Calculated properties

AlGa2InO6 in Cm, neutral Li interstitial defect, 30-atom simulation cell, with respect to the elemental phases / PW91 (remark: doubtful: it includes the strain energy of another functional's geometry) / energy of formation -0.38 eV
O6RuSr2Ti in P4/mmm, N at the O position (next to 2 Ru), 1 out of 24 / LDA (remark: doubtful: it includes the strain energy of another functional's geometry) / ΔE_sub 2.34 eV
SSe3Sn2 in Pm, 2D form, 2-layer / PBE+D3(BJ) (remark: doubtful) / VBM depth below vacuum 6.07 eV
rock-salt TiN in Fm-3m, (110) surface, 4.5 Å film / GGA-PBEsol / E_surf 3.13 J/m²
CoCuSi4(11-20) surface in R-3m, 7.7 Å thick film / BLYP / mean density of states in a window of roughly ±0.2 eV centred on EF 0.317 states/eV per atom
diamond cubic elemental tin, B on a lattice site, 1 out of 32 / GGA-PBEsol / mean density of states in a window of roughly ±0.4 eV centred on EF 0.117 states/eV per atom
CoNi2Si6 in I4/mmm, (100) surface, 3.8 Å film / r²SCAN / calculated energy gap 0.00 eV
Ge5Si7 in R3, neutral Si monovacancy (next to 1 Ge and 3 Si), 24-atom simulation cell, Si-rich chemical potentials / PET-OMat-S (machine-learned potential) / energy of formation 3.32 eV
C2NbTa in P4/mmm / GGA-PBE / cell parameter a 3.170 angstrom / c 4.464 angstrom / crystal density 11.03 g/cm^3 / average distance from each atom to its closest neighbor 2.232 angstrom / shortest interatomic distance 2.232 angstrom
BiSb7Te12 in R3m, sheet, 2 layers / HSE03 / calculated energy gap 0.55 eV
SSeSn in C2/m / PBE+D3(BJ) / atomic volume 24.1 Å³ per atom
Cd2SSe in P3m1, neutral native S interstitial, 36-atom simulation cell / HSE06 (remark: doubtful: the step to a band edge, which was taken from another method's bands, may not hold here) / calculated widest DOS gap near the Fermi level EF 1.677 eV / calculated energy separation between the highest filled and lowest empty states 1.677 eV
B2NP in P4/mmm / r²SCAN (remark: doubtful: it includes the strain energy of another functional's geometry) / ΔE_mix vs. Fm-3m BP and Fm-3m BN 526.8 meV per atom
N2TaV(100) surface in Imm2, 8.5 Å thick film / LDA (remark: doubtful: it includes the strain energy of another functional's geometry) / E_surf 3.64 J/m²
trilithium arsenide in Fm-3m, neutral Li monovacancy (next to 8 Li), 64-atom simulation cell / LDA (remark: doubtful) / total spin magnetic moment of the cell 0.002 μ_B / maximum local spin moment 0.000 μ_B
S6Sn2Zr in P-3m1, Hf at the Zr position, 1 out of 4 / RPBE / calculated widest DOS gap near the Fermi level EF 0.959 eV / calculated energy separation between the highest filled and lowest empty states 0.959 eV
Sb4Se3Te3 in Pm, 2D form, 1-layer-thick film / PBE+D3(BJ) / formation energy -0.08 eV/atom
gold, thin film exposing the (111) face, ~7 Å thick, outermost Au replaced by Cu / RPBE / calculated energy gap 0.00 eV
Ge3O8Si in C2/m / GGA-PBEsol / cell parameter a 8.716 angstrom / lattice constant b 5.676 angstrom / c 4.373 angstrom
GeSi5 in P2/m, neutral Si vacancy (site 3 of 5), 24-atom cell / GGA-PBEsol (remark: doubtful: the cell, or its vacuum, may be too small for this result) / calculated widest DOS gap near the Fermi level EF 0.328 eV / calculated energy separation between the highest filled and lowest empty states 0.328 eV
β-ruthenium tetraphosphide(001) surface, 18.8 Å thick film / LDA / VBM depth below vacuum 5.26 eV
GaInP2 in Pmn21, neutral Ga-on-P antisite (next to 3 Ga and 1 In), 32-atom supercell at -2.25% equibiaxial strain parallel to (001), pure elements as reservoirs / GGA-PBE / energy of formation 2.29 eV
Bi2Sb2Se3Te3 in Cm, 2D form, 2-layer / PBE+D3(BJ) / cleavage energy 0.47 J/m²
MgO3Sn2 in P21/m, Au at the Mg position, 1 out of 4 / LAK / total spin magnetic moment of the cell 1 μ_B / maximum local spin moment 0.507 μ_B